DFT results

At the transition-state theory on optB88-vdW//r2SCAN+rVV10 level, trichloro(cyclopentadienyl)hafnium adsorbed on a full inhibitor layer of acetylacetone (enol) (bound by Hacac → C5H7O2* + ½ H2; 2.5 per nm²), less one molecule per cell, on bare ruthenium(0001) (1.57 nm² periodic slab model) (remark: not checked against measurements; with estimated vibrations) shows an Arrhenius activation energy of molecular desorption at 250 °C of 1.19 eV, a log10 k_des (k_des in s⁻¹) for desorption of the intact molecule at 150 °C of 4.9, a log10 k_des (k_des in s⁻¹) for desorption of the intact molecule at 250 °C of 7.6 and a log10 k_des (k_des in s⁻¹) for desorption of the intact molecule at 350 °C of 9.4.

At the transition-state theory on HSE06-D3(BJ)//r2SCAN+rVV10 level, (cyclopentadienyl)trimethoxohafnium adsorbed on β-Si3N4(0001) surface with OH and NH densities of 6.0 and 6.0 nm⁻², respectively (1.50 nm² periodic slab model) (remark: not checked against measurements; the slab has a lower form) shows an Arrhenius activation energy of molecular desorption at 250 °C of 1.14 eV, a log10 k_des (k_des in s⁻¹) for desorption of the intact molecule at 150 °C of 8.2, a log10 k_des (k_des in s⁻¹) for desorption of the intact molecule at 250 °C of 10.8 and a log10 k_des (k_des in s⁻¹) for desorption of the intact molecule at 350 °C of 12.5.

At the transition-state theory on optB88-vdW//r2SCAN+rVV10 level, H2O adsorbed on a full inhibitor layer of benzotriazole (bound by benzotriazole + OH* → C6H4N3* + H2O; 2.1 per nm²) on a-SiO2 with a surface OH coverage of 4.1 per nm² (1.45 nm² periodic slab model) (remark: r2SCAN+rVV10 missed its lab check on layers' densities and losses; one patch of a glass that a learned potential made; the slab has a lower form) shows an Arrhenius activation energy of molecular desorption at 250 °C of 0.58 eV, a log10 k_des (k_des in s⁻¹) for desorption of the intact molecule at 150 °C of 9.7, a log10 k_des (k_des in s⁻¹) for desorption of the intact molecule at 250 °C of 11.0, a log10 k_des (k_des in s⁻¹) for desorption of the intact molecule at 350 °C of 11.9 and a log10 k_des (k_des in s⁻¹) for desorption of the intact molecule at 450 °C of 12.5.

At the transition-state theory on optB88-vdW//r2SCAN+rVV10 level, trimethylaluminium adsorbed on a full inhibitor layer of (dimethylamino)trimethylsilane (bound by SiMe3(NMe2) + H* → SiC3H9* + C2H7N; 2.7 per nm²) on amorphous Al2O3 with 7.2 OH per nm² (1.11 nm² cell) (remark: not checked against measurements; one patch of a glass that a learned potential made; the slab has a lower form; with estimated vibrations) shows an Arrhenius activation energy of molecular desorption at 250 °C of 0.86 eV, a log10 k_des (k_des in s⁻¹) for desorption of the intact molecule at 150 °C of 9.3, a log10 k_des (k_des in s⁻¹) for desorption of the intact molecule at 250 °C of 11.3 and a log10 k_des (k_des in s⁻¹) for desorption of the intact molecule at 350 °C of 12.6.

At the transition-state theory on r2SCAN+rVV10 level, MoCl5 adsorbed on a full inhibitor layer of trimethoxy(propyl)silane (bound by Si(nPr)(OMe)3 → SiC5H13O2* + CH2O* + ½ H2; 2.0 per nm²), less one molecule per cell, on bare tungsten(110) (1.48 nm² periodic slab model) (remark: not checked against measurements; the reference layer relaxed to a lower form; with estimated vibrations) shows an Arrhenius activation energy of molecular desorption at 400 °C of 6.71 eV, a log10 of the pre-exponential factor for molecular desorption in s⁻¹ at 400 °C of 18.7, a log10 k_des (k_des in s⁻¹) for desorption of the intact molecule at 250 °C of -46.0, a log10 k_des (k_des in s⁻¹) for desorption of the intact molecule at 400 °C of -31.6 and a log10 k_des (k_des in s⁻¹) for desorption of the intact molecule at 550 °C of -22.4.

At the transition-state theory on optB88-vdW//r2SCAN+rVV10 level, HfCl4 adsorbed on a full inhibitor layer of iodoethane (bound by EtI → C2H5* + I*; 2.7 per nm²), less one molecule per cell, on bare copper(111) (1.48 nm² periodic slab model) (remark: not checked against measurements; with estimated vibrations) shows an Arrhenius activation energy of molecular desorption at 250 °C of 1.02 eV, a log10 k_des (k_des in s⁻¹) for desorption of the intact molecule at 150 °C of 4.7, a log10 k_des (k_des in s⁻¹) for desorption of the intact molecule at 250 °C of 7.0 and a log10 k_des (k_des in s⁻¹) for desorption of the intact molecule at 350 °C of 8.6.

At the transition-state theory on optB88-vdW//r2SCAN+rVV10 level, MoCl5 adsorbed on a full inhibitor layer of pivalic acid (bound by tBuCOOH → C5H9O* + O* + ½ H2; 2.6 per nm²) on bare molybdenum(110) (1.54 nm² periodic slab model) (remark: not checked against measurements; it binds more strongly between the inhibitors; the adsorbed precursor is ionized, so this holds only at about one per cell; with estimated vibrations) shows an Arrhenius activation energy of molecular desorption at 400 °C of 0.85 eV, a log10 k_des (k_des in s⁻¹) for desorption of the intact molecule at 250 °C of 8.6, a log10 k_des (k_des in s⁻¹) for desorption of the intact molecule at 400 °C of 10.5 and a log10 k_des (k_des in s⁻¹) for desorption of the intact molecule at 550 °C of 11.6.